{"formula": "SnSi3", "sg": "P-4m2", "case": "at 0.5 GPa", "xc": "GFN1-xTB (tight binding)", "remark": "without LO-TO splitting", "highest-frequency Γ mode without LO–TO splitting [1/cm]": 461}
{"formula": "WRu5", "sg": "P-62m", "xc": "HSE06", "remark": "without LO-TO splitting", "highest-frequency Γ mode without LO–TO splitting [1/cm]": 249}
{"formula": "ZrNbSn2Sb2", "sg": "P4mm", "xc": "HSE06", "remark": "without LO-TO splitting", "highest-frequency Γ mode without LO–TO splitting [1/cm]": 227}
{"formula": "ZrMoZn4", "sg": "F-43m", "case": "+1% biaxial strain in the (111) plane", "xc": "PET-OMat-S (machine-learned potential)", "remark": "without LO-TO splitting", "highest-frequency Γ mode without LO–TO splitting [1/cm]": 305}
{"formula": "PdNb2S4Se2", "sg": "C2/m", "case": "-0.5% uniaxial strain along [010]", "xc": "rVV10", "remark": "without LO-TO splitting", "highest-frequency Γ mode without LO–TO splitting [1/cm]": 358}
{"formula": "RbCsZn2P2", "sg": "P-3m1", "xc": "r2SCAN", "remark": "without LO-TO splitting", "highest-frequency Γ mode without LO–TO splitting [1/cm]": 312}
{"formula": "KSeO4", "sg": "P-1", "xc": "MACE-MPA-0 (machine-learned potential)", "remark": "without LO-TO splitting", "highest-frequency Γ mode without LO–TO splitting [1/cm]": 839}
{"formula": "Cd4SeSPo2", "sg": "I-4", "xc": "PBEsol", "remark": "without LO-TO splitting", "highest-frequency Γ mode without LO–TO splitting [1/cm]": 256}
{"formula": "Sc6Ga2O", "sg": "Fm-3m", "xc": "PET-OMAD-S (machine-learned potential)", "remark": "without LO-TO splitting", "highest-frequency Γ mode without LO–TO splitting [1/cm]": 460}
{"formula": "YMn2Hg", "sg": "R3m", "xc": "PBEsol", "remark": "doubtful; without LO-TO splitting", "highest-frequency Γ mode without LO–TO splitting [1/cm]": 238}
{"formula": "MgYPd2", "sg": "Fm-3m", "xc": "PET-OMAD-S (machine-learned potential)", "remark": "without LO-TO splitting", "highest-frequency Γ mode without LO–TO splitting [1/cm]": 236}
{"formula": "HfSeH2", "sg": "R-3m", "case": "-3% biaxial strain in the (0001) plane, other dimensions held", "xc": "r²SCAN+D3(BJ)", "remark": "without LO-TO splitting", "highest-frequency Γ mode without LO–TO splitting [1/cm]": 1510}